First-principles data

sulvanite-type Cu₃VSe₄, selenium vacancy defect by r2SCAN with HSE06 band edges (remark: further charges may be stable) -> N_unpaired (q = +1) 1, N_unpaired (q = 0) 0.00
Ba(NO3)Cl (Pnma), F on O's site, site 8d at 0.07 0.55 0.35 by r2SCAN with HSE06 band edges (remark: further charges may be stable) -> N_unpaired (q = +1) 0.00, N_unpaired (q = 0) 1, N_unpaired (q = -1) 0.00
GaAl₇N₈ (Cm, #8), magnesium at the gallium position by r2SCAN with HSE06 band edges (remark: further charges may be stable) -> N_unpaired (q = 0) 1, N_unpaired (q = -1) 0.00
Cu₂TiSe₃ (C2/m, #12), selenium vacancy defect, 4i Wyckoff site with reduced coordinates (0.42, 0, 0.64) by r2SCAN with HSE06 band edges -> N_unpaired (q = +2) 0.00, N_unpaired (q = +1) 1, N_unpaired (q = 0) 0.00, N_unpaired (q = -1) 1
K₂HfH₆ (P-62m, #189), cobalt at the hafnium position by r2SCAN with HSE06 band edges (remark: further charges may be stable) -> N_unpaired (q = +3) 0.00, N_unpaired (q = +2) 1, N_unpaired (q = +1) 0.00, N_unpaired (q = 0) 1, N_unpaired (q = -1) 0.00, N_unpaired (q = -2) 1
Sr₃InRhO₆ (R-3c, #167), tin at the indium position by r2SCAN with HSE06 band edges -> N_unpaired (q = +1) 0.00, N_unpaired (q = 0) 1, N_unpaired (q = -1) 0.00
Bi₃Ga₅O₁₂ (Ia-3d, #230), nitrogen at the oxygen position by r2SCAN with HSE06 band edges -> N_unpaired (q = +1) 0.00, N_unpaired (q = 0) 1, N_unpaired (q = -1) 0.00
RbCu₂VS₄ (Ama2, #40), copper on the vanadium site by r2SCAN with HSE06 band edges (remark: further charges may be stable) -> N_unpaired (q = 0) 2, N_unpaired (q = -1) 3, N_unpaired (q = -2) 2
Ti3O3N2 (Cmcm), Cr on Ti's site, site 8f at 0 0.14 0.55 by r2SCAN with HSE06 band edges -> N_unpaired (q = +2) 0.00, N_unpaired (q = +1) 1, N_unpaired (q = 0) 2, N_unpaired (q = -1) 3
podlesnoite (BaCa₂(CO₃)₂F₂), fluorine vacancy defect by r2SCAN with HSE06 band edges (remark: further charges may be stable) -> N_unpaired (q = +1) 0.00, N_unpaired (q = 0) 1, N_unpaired (q = -1) 0.00
RhSF (P3m1, #156), fluorine vacancy defect by r2SCAN+rVV10 with HSE06 band edges (remark: further charges may be stable) -> N_unpaired (q = 0) 1, N_unpaired (q = -1) 0.00
NaLuS₂ (R-3m, #166), sodium on the lutetium site by r2SCAN with HSE06 band edges (remark: further charges may be stable) -> N_unpaired (q = 0) 0.00, N_unpaired (q = -1) 1, N_unpaired (q = -2) 0.00
Ba₄AgAuO₆ (Cmcm, #63), gold vacancy defect by r2SCAN with HSE06 band edges -> N_unpaired (q = +2) 1, N_unpaired (q = +1) 0.00, N_unpaired (q = 0) 1, N_unpaired (q = -1) 2, N_unpaired (q = -2) 1, N_unpaired (q = -3) 0.00
hexagonal InGaO₃ (P6₃/mmc, #194), nitrogen at the oxygen position, 2b site (0, 0, 0.25) by r2SCAN with HSE06 band edges -> N_unpaired (q = +3) 2, N_unpaired (q = +2) 1, N_unpaired (q = +1) 0.00, N_unpaired (q = 0) 1, N_unpaired (q = -1) 0.00
BaTi₂F₁₀ (C2/c, #15), niobium at the titanium position by r2SCAN with HSE06 band edges (remark: further charges may be stable) -> N_unpaired (q = +1) 0.00, N_unpaired (q = 0) 1
tetragonal YNbO₄, niobium self-interstitial by r2SCAN with HSE06 band edges (remark: further charges may be stable) -> N_unpaired (q = +5) 0.00, N_unpaired (q = +3) 0.00, N_unpaired (q = +2) 1, N_unpaired (q = +1) 0.00, N_unpaired (q = 0) 1, N_unpaired (q = -1) 0.00